Computed values

Q: What does PBEsol give for the band of the torsion of OH bonded to Si (one mode per cell) at the reacting site after the step O-HfCl3* + N2H4 → O-HfCl2(NHNH2)* + HCl (earlier: HfCl4 binds at O-H and loses Cl as HCl) on α-cristobalite SiO2(101) with 4.9 single silanols per nm² (1.6 nm² cell) (remark: not checked against measurements; the product may have lower forms; rough, from few k-points)?
A: The integrated IR absorption intensity per cell, summed over both in-plane polarisations is 96 km/mol.

Task: estimate the r2SCAN on r2SCAN+rVV10 geometries result for a surface Si atom (bonded to 3 Ge, and to O of the adsorbate; 0.5 Å below the adsorbate-free surface's top heavy atom) beside intact adsorbed hexafluoroacetylacetone (enol) on bare Si0.5Ge0.5(100), with buckled dimers (p(2×2)) (coverage 0.82 per nm²) (remark: one random arrangement of the alloy).
Answer: initial-state Bader charge of Si (no core hole) 1.04 e and QTAIM charge of Si in the presence of the core hole, including the hole's charge 0.33 e

Q: What does LAK on r2SCAN geometries give for an In atom (bonded to 6 O at 2.07 to 2.54 Å) in a-InGaO (In:Ga = 3:1) (defect-free, quenched sample 1) (remark: such values missed their lab check, which had only other elements; a learned potential made the glass; the sign means little, as η is near 1)?
A: The ¹¹⁵In quadrupolar coupling constant C_Q is -203 MHz.

Q: What does r2SCAN+rVV10 give for the reaction B-N + H2O → B-OH + H-N of one molecule with one B-N bond in amorphous SiBCN containing 8 atomic percent hydrogen (modeled as Si28B24N54C8H10) (at one 1.45 Å bond picked for a low transition state, with the attacked B bonded to 3 N, and the leaving N to 1 H and 2 B at angles of 104° and 118° to the bond, at the transition state) (remark: the glass is a bond-switching model; the attacked bond doesn't fully break)?
A: The imaginary vibrational frequency with the remaining glass atoms frozen is 1350 cm^-1, the B(attacked)–N(leaving) distance is 1.55 Å, the B–O distance (attacked atom to the molecule's O) is 1.63 Å, the distance d(O–H) between the molecule's O and the H being transferred is 1.19 Å and the r(leaving N···transferred H) is 1.39 Å.